Mn3FeRe3F21 (Cc) by r2SCAN+U => atomic volume 13.7 A^3/atom
Ge2NbO6 (P21/c) by DFT-r2SCAN => atomic volume 10.1 A^3/atom